{"formula": "TaNb2VN4", "sg": "Pmm2", "xc": "PBEsol+DMFT", "largest paramagnetic-state d-shell local moment at long times [Bohr magnetons]": 0.058, "largest instantaneous d-shell magnetic moment [Bohr magnetons]": 1.675, "ratio of the quasiparticle effective mass to the band mass": 1.132}
{"formula": "VMnAl2", "sg": "F-43m", "xc": "PBEsol+DMFT", "largest paramagnetic-state d-shell local moment at long times [Bohr magnetons]": 0.078, "largest instantaneous d-shell magnetic moment [Bohr magnetons]": 1.947}
{"formula": "MgCoGe", "sg": "P4/nmm", "xc": "PBEsol+DMFT", "largest paramagnetic-state d-shell local moment at long times [Bohr magnetons]": 0.164, "largest instantaneous d-shell magnetic moment [Bohr magnetons]": 1.371, "ratio of the quasiparticle effective mass to the band mass": 1.288}
{"formula": "alpha-VIr", "sg": "Cmmm", "xc": "PBEsol+DMFT", "largest paramagnetic-state d-shell local moment at long times [Bohr magnetons]": 0.274, "largest instantaneous d-shell magnetic moment [Bohr magnetons]": 1.840, "ratio of the quasiparticle effective mass to the band mass": 1.334}
{"formula": "K₂MnCl₄Br₂", "sg": "I4/mmm", "case": "(001) plane strained biaxially by +1.2%", "xc": "PBEsol+DMFT", "largest paramagnetic-state d-shell local moment at long times [Bohr magnetons]": 3.301, "largest instantaneous d-shell magnetic moment [Bohr magnetons]": 3.508}
{"formula": "PtTiTe3S", "sg": "P3m1", "xc": "PBEsol+DMFT", "largest paramagnetic-state d-shell local moment at long times [Bohr magnetons]": 0.341, "largest instantaneous d-shell magnetic moment [Bohr magnetons]": 1.506, "ratio of the quasiparticle effective mass to the band mass": 1.271}
{"formula": "YCrO₃ (yttrium chromite)", "sg": "R-3c", "xc": "PBEsol+DMFT", "remark": "not the ground state", "largest paramagnetic-state d-shell local moment at long times [Bohr magnetons]": 2.865, "largest instantaneous d-shell magnetic moment [Bohr magnetons]": 3.018}
{"formula": "La₂NiP₂", "sg": "I4/mmm", "case": "biaxially strained by +3% in the (100) plane, cell otherwise fixed", "xc": "PBEsol+DMFT", "largest paramagnetic-state d-shell local moment at long times [Bohr magnetons]": 0.256, "largest instantaneous d-shell magnetic moment [Bohr magnetons]": 0.985, "ratio of the quasiparticle effective mass to the band mass": 1.366}
{"formula": "Zr₃IrRh₂Zn₃", "sg": "P-62m", "xc": "PBEsol+DMFT", "largest paramagnetic-state d-shell local moment at long times [Bohr magnetons]": 0.037, "largest instantaneous d-shell magnetic moment [Bohr magnetons]": 1.182, "ratio of the quasiparticle effective mass to the band mass": 1.012}
{"formula": "TiCr₂SiC₄", "sg": "P3m1", "xc": "PBEsol+DMFT", "largest paramagnetic-state d-shell local moment at long times [Bohr magnetons]": 0.231, "largest instantaneous d-shell magnetic moment [Bohr magnetons]": 1.899, "ratio of the quasiparticle effective mass to the band mass": 1.239}
{"formula": "MnCr₂Se₄", "sg": "P-1", "xc": "PBEsol+DMFT", "largest paramagnetic-state d-shell local moment at long times [Bohr magnetons]": 4.550, "largest instantaneous d-shell magnetic moment [Bohr magnetons]": 4.605}
{"formula": "B2 RhAl", "sg": "Pm-3m", "xc": "PBEsol+DMFT", "largest paramagnetic-state d-shell local moment at long times [Bohr magnetons]": 0.032, "largest instantaneous d-shell magnetic moment [Bohr magnetons]": 1.120, "ratio of the quasiparticle effective mass to the band mass": 1.073}